formula; symmetry; case; method; result
Cs₂NpI₅Br; I4mm; -; r²SCAN+U; "average partial charge on cesium by Bader partitioning 0.87 e; average partial charge on neptunium by Bader partitioning 1.97 e; average partial charge on iodine by Bader partitioning -0.61 e; average partial charge on bromine by Bader partitioning -0.65 e"
CsWBr₆ (cesium tungsten bromide); C2/c; -; r²SCAN+U+rVV10 shifted to the HSE06 gap; "refractive index in the long-wavelength limit 2.37; electronic contribution to the dielectric constant 5.61; optical constant n at 589 nm 2.29; long-wavelength birefringence 0.131; Δn at 589 nm 0.460; direct optical absorption onset E_onset at 1 μm⁻¹ 1.32 eV"
Na2Li2IrO4; C2/m; -; r2SCAN; "electron density-of-states effective mass 2.6 m0; CB effective density of states at 300 K 1e+20 cm^-3; CB1–CB2 separation within the CBM spin channel 2.19 eV; energy distance to the bottom of the conduction band of opposite spin 1.90 eV; m_h* 4.5 m0; m*_DOS,h 5.6 m0"
RbMnP (rubidium manganese phosphide); P4/nmm; -; HSE06; calculated direct band gap 1.94 eV
intermetallic Sc₃FeRu₂; P4/mmm; Ru-99 Mossbauer data; r2SCAN; "isomer shift (IS) at the Ru site relative to Ru metal -0.12 mm/s; eQV_zz(Ru) -0.11 mm/s; electric field gradient (EFG) V_zz at ruthenium nuclei -1.37 ×10²¹ V/m²; EFG asymmetry parameter η at the Ru site 0.00"
intermetallic Hf₃Mn₂Zn; P4/mmm; -; r2SCAN; "mean Hf Bader volume 16.5 Å³; mean Mn Bader volume 18.5 Å³; mean Zn Bader volume 19.3 Å³"
Cm₂(C₂O₄)₃·6H₂O; P-1; -; r²SCAN+rVV10; "formation energy relative to the convex hull 27 meV per atom; cohesive energy (E_coh) 5.03 eV atom⁻¹; mass density 3.81 g cm⁻³; M_tot 0.00 μB per formula unit; formation enthalpy with spin-orbit coupling -1.504 eV atom⁻¹"
YSbO₃; R3m; -; r2SCAN; "shortest Sb–O bond length 1.98 Å; shortest Y–O bond length 2.19 Å"
MgGaAlTeSe3; P1; -; r2SCAN; r2SCAN-calculated gap in the absence of spin-orbit effects 2.46 eV
Ti5SiB2; I4/mcm; -; r2SCAN; "mean Ti Bader volume 11.1 Å³; mean Si Bader volume 24.1 Å³; mean B Bader volume 14.0 Å³"
YCo₄B (yttrium cobalt boride); P6/mmm; -; r2SCAN; "real dielectric function ε_1(633 nm) -6.2; imaginary permittivity ε″ at 633 nm 23"
Ba₄Cu₂Sc₂O₉ (barium copper scandium oxide); Fmmm; -; r2SCAN; "11 component of the elastic stiffness tensor in Voigt notation 191 GPa; 12 component of the elastic stiffness tensor in Voigt notation 62.8 GPa; 13 component of the elastic stiffness tensor in Voigt notation 61.2 GPa; 22 component of the elastic stiffness tensor in Voigt notation 182 GPa; 23 component of the elastic stiffness tensor in Voigt notation 52.0 GPa; 33 component of the elastic stiffness tensor in Voigt notation 206 GPa"